| Compound | Symmetry | System | Theory | Remark | Result |
|---|---|---|---|---|---|
| ZnRuZr<sub>2</sub> (110) | P4/mmm | 11.5 Å film | r2SCAN meta-GGA | - | electronic density of states near the Fermi level (within about 0.2 eV) 0.520 states/eV per atom |
| V<sub>3</sub>TiC<sub>2</sub>P<sub>2</sub> (11-20) | P3m1 | 4.6 Å film | HSE06 hybrid DFT | - | electronic density of states near the Fermi level (within about 0.2 eV) 0.355 states/eV per atom |
| Pd<sub>2</sub>CoFe | I4/mmm | - | DFT-LDA | - | electronic density of states near the Fermi level (within about 0.2 eV) 0.891 states/eV per atom; average band velocity magnitude at E<sub>F</sub> 2.987 10⁵ m/s; degree of spin polarisation around E<sub>F</sub> -67.51 %; maximum site-projected spin moment 2.911 μB |
| Al<sub>2</sub>CoY | - | slab model of the (001) surface, about 14 Å thick, with Si for the outermost Al | DFT (PBEsol) | - | electronic density of states near the Fermi level (within about 0.2 eV) 0.686 states/eV per atom |
| NiCoIr<sub>2</sub> | - | slab model of the (100) surface, about 7 Å thick, with Ru for the outermost Co | HSE06 hybrid DFT | - | electronic density of states near the Fermi level (within about 0.2 eV) 0.460 states/eV per atom; degree of spin polarisation around E<sub>F</sub> 6.59 %; maximum site-projected spin moment 2.213 μB |
| Mn<sub>2</sub>ZrP<sub>2</sub> | I4/mmm | - | r2SCAN meta-GGA | - | electronic density of states near the Fermi level (within about 0.2 eV) 0.738 states/eV per atom |
| ScPd2Pb | Fm-3m | (110) surface, 7.0 Å film | DFT-LDA | - | electronic density of states near the Fermi level (within about 0.2 eV) 0.522 states/eV per atom |
| Ni<sub>2</sub>Pt<sub>2</sub>Co (11-20) | R3m | 7.9 Å film | DFT (PBEsol) | - | electronic density of states near the Fermi level (within about 0.2 eV) 1.507 states/eV per atom; degree of spin polarisation around E<sub>F</sub> -60.28 %; maximum site-projected spin moment 2.037 μB |
| Zn<sub>2</sub>RuSc<sub>2</sub> (101) | I4/mmm | 9.4 Å film | r2SCAN+SOC | doubtful | electronic density of states near the Fermi level (within about 0.2 eV) 0.363 states/eV per atom |
| AgCu4 | P4/nmm | (001) surface, 17.1 Å film | r2SCAN meta-GGA | doubtful: this method may have relaxed the cell to another structure than the given one | electronic density of states near the Fermi level (within about 0.2 eV) 0.283 states/eV per atom |
| TaWS2Se2 | Cm | - | HSE06+D3(BJ) | - | electronic density of states near the Fermi level (within about 0.2 eV) 0.310 states/eV per atom |
| Mo<sub>3</sub>WTaS<sub>10</sub> | Cm | ultrathin sheet, 1 layer | DFT-LDA | - | electronic density of states near the Fermi level (within about 0.2 eV) 0.262 states/eV per atom |
| NiCaSi<sub>2</sub> (001) | Cmcm | 7.8 Å film | HSE06 hybrid DFT | - | electronic density of states near the Fermi level (within about 0.2 eV) 0.370 states/eV per atom |
| Au<sub>3</sub>Y<sub>2</sub>La<sub>3</sub> (001) | Immm | 10.9 Å film | optPBE-vdW | - | electronic density of states near the Fermi level (within about 0.2 eV) 1.501 states/eV per atom |
| MgRh3In2 | P-3m1 | - | DFT (PBEsol) | - | electronic density of states near the Fermi level (within about 0.2 eV) 0.244 states/eV per atom; arithmetic mean of the Voigt and Reuss shear moduli 78.77 GPa; polycrystalline Young's modulus (Hill) 203.5 GPa; c<sub>11</sub> 278.7 GPa; c<sub>12</sub> 110.6 GPa; c<sub>13</sub> 96.81 GPa |
| Bi<sub>2</sub>Mg | C2/m | - | rVV10 | - | electronic density of states near the Fermi level (within about 0.2 eV) 0.417 states/eV per atom |
| Ac2Cu2O5 | C2/m | - | SG4 | - | electronic density of states near the Fermi level (within about 0.2 eV) 0.242 states/eV per atom |
| AuPtHf<sub>2</sub> | - | slab model of the (001) surface, about 13 Å thick (on the ordered crystal's own axes), with Ti for the outermost Hf | r2SCAN meta-GGA | - | electronic density of states near the Fermi level (within about 0.2 eV) 0.626 states/eV per atom; degree of spin polarisation around E<sub>F</sub> 6.05 %; maximum site-projected spin moment 0.937 μB |
| Ti<sub>3</sub>Ge (010) | Cmcm | 9.1 Å film | HSE12s | - | electronic density of states near the Fermi level (within about 0.2 eV) 0.668 states/eV per atom |
| Ga<sub>5</sub>Co<sub>2</sub>La (100) | Immm | 9.9 Å film | DFT (PBEsol) | - | electronic density of states near the Fermi level (within about 0.2 eV) 0.649 states/eV per atom |
| NiPtCo<sub>2</sub> | I4/mmm | - | r2SCAN meta-GGA | - | electronic density of states near the Fermi level (within about 0.2 eV) 0.711 states/eV per atom; average band velocity magnitude at E<sub>F</sub> 4.415 10⁵ m/s; degree of spin polarisation around E<sub>F</sub> -61.19 %; maximum site-projected spin moment 2.071 μB |
| Ca<sub>4</sub>Se<sub>3</sub> (10-11) | R-3m | 3.5 Å film | r2SCAN meta-GGA | doubtful | electronic density of states near the Fermi level (within about 0.2 eV) 0.467 states/eV per atom |
| Al<sub>3</sub>Ni<sub>2</sub>IrY<sub>3</sub> (10-10) | P-62m | 6.0 Å film | BLYP | - | electronic density of states near the Fermi level (within about 0.2 eV) 0.742 states/eV per atom |
| BiAuSr | P-6m2 | - | DFT (PBEsol) | - | electronic density of states near the Fermi level (within about 0.2 eV) 0.311 states/eV per atom; average band velocity magnitude at E<sub>F</sub> 4.009 10⁵ m/s |